Simulation summary

Calculations on K2Lu5Au3O10 (R3m) with HSE06 hybrid DFT yield a theoretical band gap of 3.59 eV.
Calculations on LiNdS2 (P4/mmm) with r2SCAN meta-GGA yield a density ρ of 3.97 g/cm^3 and an energy relative to the most stable decomposition products of 82 meV atom⁻¹.
Calculations on SrPdAl2H2 (Cmcm) (non-spin-polarized) with r2SCAN meta-GGA yield a density ρ of 4.75 g/cm^3, a cohesive energy per atom of 3.37 eV per atom and a density of states at the Fermi level of 0.20 per eV per atom.
With r²SCAN+rVV10, we obtain for TaMoSe4 (Pm) an atomic volume of 21.3 Å3/atom.
Calculations on V5C3H2 (C2/m) with r2SCAN meta-GGA yield a density ρ of 5.69 g/cm^3, a cohesive energy per atom of 5.62 eV per atom and a density of states at the Fermi level of 0.61 per eV per atom.
With HSE06 hybrid DFT, we obtain for NiCoO3 (R3) an atomic volume of 8.7 Å3/atom.
With r2SCAN meta-GGA, we obtain for YAsSe (P4/nmm) a density ρ of 6.03 g/cm^3, a cohesive energy per atom of 4.81 eV per atom and a density of states at the Fermi level of 0.118 per eV per atom.
With r2SCAN meta-GGA, we obtain for PtSbS (P213) a magnetic moment of 0.00 μB per atom.
With DFT (PBEsol), we obtain for Cs2BF3(BF4)2 (C2) an E_f of -2.98 eV per atom.
Calculations on Mg6Pd (Cmcm) with DFT (PBE) yield an atomic volume of 21.1 Å3/atom.
With derived from G0W0 from HSE06, we obtain for Ca3SbCl3 (Pm-3m) an Eg(G0W0) − Eg(HSE06) of 1.31 eV.
With PBEsol+DMFT at 600 K with a fixed double counting, paramagnetic, we obtain for Cr3GeN (P-421m) (double counting: fixed, kelvin: 600) an Eg (DMFT, paramagnetic) of 0.0 eV, a DFT+DMFT mass enhancement factor of 3.3, a DMFT electronic specific heat coefficient per formula unit of 56.4 mJ/(mol K²), a largest screened local moment along one axis from paramagnetic DMFT of 1.7 μB and a largest DMFT instantaneous local moment m_inst along the spin quantisation axis of 2.63 μB.